PET-OMAD-S (machine-learned potential) run on tetragonal Pd5TlSb (P4/mmm) finished: cell volume per atom = 17.2 Å^3/atom
GGA-PBEsol run on monoclinic KTiSe2 (C2/c) finished: cell volume per atom = 29.5 Å^3/atom
DFT-LDA run on SnSTe (P3m1) finished: cell volume per atom = 25.7 Å^3/atom
PET-OMat-S (machine-learned potential) run on rhombohedral HfTa2WC3 (R3m) finished: cell volume per atom = 12.5 Å^3/atom
GGA-PBEsol run on triclinic PbSnGePAs (P1) (remark: doubtful: it relaxed to a cell whose proportions differ from the given one's by over 8%) finished: cell volume per atom = 25.9 Å^3/atom
MACE-MPA-0 (machine-learned potential) run on orthorhombic BaMn2NP (Cmcm), at 10 GPa (remark: not the ground state) finished: cell volume per atom = 14.1 Å^3/atom
r²SCAN run on PdCu2Si (I4/mmm) finished: cell volume per atom = 12.5 Å^3/atom
DFT-LDA run on monoclinic Hg3SeTe2 (C2) finished: cell volume per atom = 27.4 Å^3/atom